First-principles data

formula; case; method; remark; log10(R_Ru(0001)/R_SiO2) for uptake at 250 °C; log10(R_Ru(0001)/R_SiO2) for uptake at 350 °C
pristine Ru(0001) compared to a-SiO2 with a surface OH density of 4.1 per nm²; "initial uptake of (2,4-dimethylpentadienyl)(ethylcyclopentadienyl)ruthenium after the inhibitor trimethoxy(propyl)silane (100 Pa; a layer with a one-molecule gap in each cell wherever it stays), P_prec = 10 Pa"; transition-state theory on optB88-vdW//r²SCAN+rVV10 (no better than guessing on published processes); "r2SCAN+rVV10 missed its lab check on sticking probabilities; first steps on ideal surfaces, not a film's selectivity; one patch of a glass that a learned potential made; the slab has a lower form; this approach missed its lab check on selectivity; uptake on SiO2 is rough"; 10.7; 8.8